DFT results

r²SCAN on HSE06 geometries predicts that a W atom occupying an Al lattice site in wurtzite aluminum nitride (space group P6<sub>3</sub>mc) (charge +2, spin 1/2, about Cs symmetry, nucleus: Al with 4 N at 1.86 to 1.95 Å, 3.21 Å from the atom with the most spin, mean of 2 alike) (remark: the isotropic part lacks core polarization) has a ²⁷Al isotropic hyperfine coupling constant of 9.87 MHz and an axial part b of the aluminum-27 hyperfine interaction (A∥ = A<sub>iso</sub> + 2b) of 1.09 MHz.

PBEsol on HSE06 geometries gives Hf on Al's site next to Mg on Al's site in theta-Al2O3 (space group C2/m) (charge -1, spin 1/2, on the Al site with 6 O at a mean 1.93 Å and the Al site with 6 O at a mean 1.93 Å, about C1 symmetry, nucleus: Al with 6 O at 1.80 to 1.98 Å, 3.06 Å from the atom with the most spin) (remark: the isotropic part lacks core polarization) a ²⁷Al isotropic hyperfine coupling constant of 82.8 MHz and an axial part b of the aluminum-27 hyperfine interaction (A∥ = A<sub>iso</sub> + 2b) of 1.51 MHz.